Q: What does LDA give for Ba2SrGaO (space group P4/mmm)?
A: The elastic constant C33 is 87.72 GPa, the elastic constant C44 is 25.53 GPa, the Poisson's ratio (Hill average) is 0.264, the longitudinal speed of sound in a polycrystal is 3.860 km/s, the transverse speed of sound in a polycrystal is 2.187 km/s and the elastic Debye temperature is 238.1 K.

Task: estimate the LDA result for delafossite silver indium oxide.
Answer: elastic constant C33 354.1 GPa, elastic constant C44 7.16 GPa and Poisson's ratio (Hill average) 0.402

Task: estimate the LDA result for TaTi3Bi2P2 (space group No. 156).
Answer: elastic constant C33 198.4 GPa, elastic constant C44 116.0 GPa, Poisson's ratio (Hill average) 0.255, longitudinal speed of sound in a polycrystal 4.986 km/s, transverse speed of sound in a polycrystal 2.859 km/s and elastic Debye temperature 361.0 K

Task: estimate the PBEsol result for NbPt2Al5 (space group No. 139).
Answer: elastic constant C33 236.4 GPa, elastic constant C44 87.28 GPa, Poisson's ratio (Hill average) 0.300, longitudinal speed of sound in a polycrystal 5.268 km/s, transverse speed of sound in a polycrystal 2.815 km/s and elastic Debye temperature 378.0 K

Task: estimate the PBEsol result for CaAl2Te4 (space group No. 97).
Answer: elastic constant C33 85.90 GPa, elastic constant C44 20.85 GPa and Poisson's ratio (Hill average) 0.275

Q: What does PBEsol give for La2Rh4CuBi3 (space group No. 115)?
A: The elastic constant C33 is 144.7 GPa, the elastic constant C44 is 24.94 GPa, the Poisson's ratio (Hill average) is 0.410, the longitudinal speed of sound in a polycrystal is 3.680 km/s, the transverse speed of sound in a polycrystal is 1.436 km/s and the elastic Debye temperature is 174.6 K.

Q: What does rev-vdW-DF2 give for La2GeBr2 (space group No. 164) (with the lattice vectors of La2SiBr2)?
A: The elastic constant C33 is 25.95 GPa, the elastic constant C44 is 11.58 GPa and the Poisson's ratio (Hill average) is 0.263.

Q: What does r2SCAN give for CsAgC2 (space group No. 131)?
A: The elastic constant C33 is 13.76 GPa, the elastic constant C44 is 2.23 GPa and the Poisson's ratio (Hill average) is 0.310.